First-principles data

We ran HSE06+SOC on electrons in BiGeTe3 [P-31m] and found that its thermopower at 900 K for a doping level of 1e+18 cm⁻³ is -80 μV K⁻¹, its thermopower at 900 K for a doping level of 1e+19 cm⁻³ is -153 μV K⁻¹ and its thermopower at 900 K for a doping level of 1e+20 cm⁻³ is -139 μV K⁻¹.